DFT results

Si, substitutional yttrium atom, q = 0, S = 1/2, approximately C1 symmetry / r2SCAN on HSE06 geometries (remark: sensitive to the k-mesh) / combined contribution of all silicon atoms to the net spin magnetisation 0.95 electrons / combined contribution of all yttrium atoms to the net spin magnetisation 0.05 electrons